First-principles data

formula	space group	functional	Pd 4d electron count per atom (filled states)	occupied Pd 4d band centre relative to EF [eV]	Si 3p electron count per atom (filled states)	occupied Si 3p band centre relative to EF [eV]
orthorhombic Sr4Pd3Si (strontium palladium silicide)	Pmm2	r²SCAN	9.6	-2.70	3.7	-1.92